Calculated properties

According to EAM (force field), Cu$_{2}$NiTi$_{5}$ (I4/mmm) (remark: doubtful: the cell and its end members may not have kept one structure) has an enthalpy of mixing ΔH$_{mix}$ from the Im$\bar{3}$m end members Ti$_{5}$Ni$_{3}$ and Ti$_{5}$Cu$_{3}$ of 0.452 meV/atom.

At the MACE-MPA-0 (machine-learned potential) level, Ti5CuNi2 (I4/mmm) (remark: doubtful: the cell and its end members may not have kept one structure) shows an enthalpy of mixing ΔH$_{mix}$ from the Im$\bar{3}$m end members Ti$_{5}$Ni$_{3}$ and Ti$_{5}$Cu$_{3}$ of -2.804 meV/atom.